4H-silicon carbide, Mg replacing Si (Mg_Si), 4H, q = 0, point group C3v; DFT (r2SCAN); Mg–C separation averaged over 4 neighbours of the defect's magnesium atom (96-site supercell, single-k-point sampling): 2.101 Å; net integrated spin magnetization: 2 μB